Computed values

gas-phase ion-pair formation e⁻ + AlMe2(acac) → AlMe(acac)⁺ + CH3⁻ + e⁻, acac: acetylacetonato by ωB97M-V//ωB97X-D3(BJ) (remark: not checked against measurements) → thermochemical threshold at 0 K 8.57 eV
the aqueous cleavage of the Si-Si bond of Si(SiH3)F2-SiH3 (a cluster model of silicon) by water (helped by ethylenediamine), 3 further explicit waters, etchant at 1 mol/L, associative path by B3LYP-D4/C-PCM (remark: this method missed its lab check) → Gibbs free energy at 25 °C of the upper point relative to the lower point (points taken from the ωB97M-V barrier) 40.5 kJ/mol
low quartz (SiO2), vanadium on the Si site, charge +1, atom: Si with 4 O at 1.60 to 1.68 Å, 3.2 Å from the defect by r2SCAN ΔSCF (remark: such values missed their lab check; the frozen core may make Si's shifts 10 to 20% too large) → Si 2p binding energy shift with respect to the pristine bulk 0.96 eV, Si 2p BE shift due to initial-state effects, relative to the perfect lattice 1.13 eV, final-state contribution to the Si 2p core-level shift relative to the perfect crystal -0.17 eV
ZnInGaO4 (R3m), Fe on Ga's site, in the growth that favours it most, with chemical potentials relative to the elements of -2.59 eV for Fe and -3.76 eV for Ga by r2SCAN with HSE06 band edges (remark: not checked against measurements) → energy of formation for net charge +1 with the electron chemical potential at the VBM -1.30 eV, energy of formation for net charge 0 with the electron chemical potential at the VBM 0.06 eV, E_form (E_F at midgap) 0.06 eV
GaN, Ni_i defect, charge +2, spin 1, about C3v symmetry, nucleus: Ga with 4 N at 1.93 to 2.01 Å, 3.93 Å from the atom with the most spin, mean of 3 alike by hybrid DFT (HSE06) (remark: the isotropic part lacks core polarization) → ⁶⁹Ga principal hyperfine coupling constant (smallest in magnitude) 4.95 MHz, middle principal value of A(⁶⁹Ga) by magnitude 5.23 MHz, largest-magnitude principal value of the ⁶⁹Ga hyperfine tensor 9.76 MHz
polar orthorhombic (Pca21) ZrO2 with Sr on 6.25% of the cation sites and compensating vacancies on 3.12% of the O sites, stress-free, one quasi-random Zr30Sr2O62 cell by DFT (PBEsol) → mean static k value at fixed strain 26.8, static dielectric constant for E ∥ a (long axis), clamped cell 23.4, clamped static relative permittivity along b 27.5, static dielectric constant along the polar c axis at fixed strain 29.6
yttrium-doped tetragonal Hf0.5Zr0.5O2 (space group P42/nmc) with Y on 12.5% of its cation sites and compensating vacancies on 3.12% of its O sites, film constrained in plane to the (111) net of the polar phase, biaxially strained by 0%, own lowest-energy orientation, alloy modeled by one Hf14Zr14Y4O62 SQS by r2SCAN+rVV10 (remark: the tetragonal cell is distorted, and is tetragonal only on average) → effective CN of Y 7.6, mean bond length around Y 2.323 Å, effective CN of Hf 6.6, mean bond length around Hf 2.130 Å, effective CN of Zr 6.9, mean bond length around Zr 2.162 Å
Ru(0001) with an adatom, reaction Ru(CO)5* → Ru(CO)5(g) at the added Ru atom (originally bonded to 3 Ru), 1.57 nm² supercell by r2SCAN+rVV10 (remark: not checked against measurements; a state may be metastable; its electronic state is in doubt) → desorption energy of the etching product 3.51 eV
gaseous AlH2(OSiMe3), name: dihydrido(trimethylsiloxo)aluminium by binary-encounter-Bethe (BEB) theory on Hartree-Fock orbitals with an ωB97M-V threshold (remark: not checked against measurements) → total electron-impact ionization cross section Q_ion(12 eV) 0.362 Å², total electron-impact ionization cross section Q_ion(15 eV) 1.68 Å², total electron-impact ionization cross section Q_ion(20 eV) 5.69 Å², total electron-impact ionization cross section Q_ion(30 eV) 11.3 Å², total electron-impact ionization cross section Q_ion(50 eV) 15.7 Å², total electron-impact ionization cross section Q_ion(70 eV) 16.5 Å²
wurtzite GaN with La on 16.7% of the cation sites, (0001) film at -3% biaxial strain, one quasi-random Ga40La8N48 cell by DFT (PBEsol) (remark: not checked against measurements) → thickness-mode electromechanical coupling coefficient kt² 0.6 %
isolated Zn⁰–Y⁰ atom pair, most stable electronic state found, E = 0 for the dissociated atoms by scalar-relativistic ωB97M-V (remark: not checked against measurements) → interatomic potential energy U(r) at r = 0.6 Å 1042.9 eV, interatomic potential energy U(r) at r = 0.7 Å 571.0 eV, interatomic potential energy U(r) at r = 0.8 Å 330.5 eV, interatomic potential energy U(r) at r = 0.9 Å 202.4 eV, interatomic potential energy U(r) at r = 1 Å 129.2 eV, interatomic potential energy U(r) at r = 1.1 Å 84.66 eV
Y-doped m-HfO2 (P21/c), 6.25 cat% Y, with 1.56% compensating O vacancies, film constrained in plane to the (001) net of the polar phase, biaxially strained by +2%, own lowest-energy orientation, alloy modeled by one Hf30Y2O63 SQS by r2SCAN+rVV10 → V per cation 34.77 Å3, mean in-plane stress (tensile positive) -0.2 GPa
H-terminated Si(100)-(2×1) (one H per dimer atom), C atom (in C5H13AlO; bonded to 3 H and Al; one of 2 alike) of reacted AlMe2(OiPr) (inserted into a surface Si-Si bond), surface coverage 0.85 nm⁻² by r2SCAN ΔSCF on r2SCAN+rVV10 geometries (remark: not checked against measurements; other products may be lower) → C 1s BE shift from the gas-phase DMAI value for C with bonds to 3 H and Al -1.71 eV, initial-state part of the C 1s shift (relative to C bonded to 3 H and Al in gaseous AlMe2(OiPr)) -0.15 eV, final-state (screening) part of the C 1s shift (relative to C bonded to 3 H and Al in gaseous AlMe2(OiPr)) -1.56 eV
gaseous SeBr4, name: selenium tetrabromide by B2GP-PLYP-D3(BJ)//ωB97X-D3(BJ) (remark: not checked against measurements) → IP_vert 9.46 eV, adiabatic ionization energy (AIE) including structural rearrangement of the cation 8.60 eV, electron affinity (vertical) 2.47 eV, EA_ad 3.76 eV, vertical electron detachment energy of the anion 4.53 eV
TiO2 in the anatase structure, film with -2% equibiaxial strain in the (001) plane, I41/amd symmetry, undistorted anatase axes ordered a ≤ b by PBEsol on r2SCAN+rVV10 geometries (remark: not checked against measurements) → average Born effective charge of Ti along the a axis 6.56 e, avg. Ti Born effective charge (BEC, bb component) 6.56 e, avg. Ti Born effective charge (BEC, cc component) 5.57 e, average Born effective charge of O along the a axis -3.28 e, avg. O Born effective charge (BEC, bb component) -3.28 e, avg. O Born effective charge (BEC, cc component) -2.78 e
polar Pca2₁ Hf0.5Zr0.5O2 with cation-site Ga and anion-site F fractions of 6.25% and 3.12% respectively, stress-free cell, one SQS of composition Hf15Zr15Ga2O62F2, uniform +P to -P reversal, polar ↔ spacer layers by HSE06 on r2SCAN+rVV10 geometries (remark: not checked against measurements; may be too low, as this method's own top may lie elsewhere; another path to the same state is lower) → polarization reversal barrier 48.3 meV per formula unit